Computed values

[r2SCAN with HSE06 band edges] Si2ON2 in Cmc21, N on Si's site: (2-/3-) charge transition level above the VBM = 4.59 eV, (2-/3-) charge transition level below the CBM = 2.02 eV